Computed values

DFT-r2SCAN gives monoclinic HfTi2Fe4As4 in Pm a maximum sphere-projected spin moment of 2.60 μB.
DFT-r2SCAN predicts that tetragonal Cs2CuF5 in P4/mmm has a maximum sphere-projected spin moment of 1.15 μB.
DFT-r2SCAN predicts that monoclinic Li3Rh2NpS6 in C2/m has a maximum sphere-projected spin moment of 3.31 μB.
DFT-r2SCAN predicts that monoclinic LiEuLuS3 in C2/m has a maximum sphere-projected spin moment of 6.78 μB.
DFT-r2SCAN predicts that TiCu4In in F-43m has a maximum sphere-projected spin moment of 0.87 μB.
DFT-r2SCAN predicts that triclinic Na2LuF6 in P1 has a maximum sphere-projected spin moment of 0.46 μB.
r2SCAN+U+rVV10 gives tetragonal Fr2VCl5 in P4/mmm a maximum sphere-projected spin moment of 1.76 μB.
r2SCAN+U predicts that monoclinic Ag3Cu4F12 in C2/m has a maximum sphere-projected spin moment of 0.79 μB.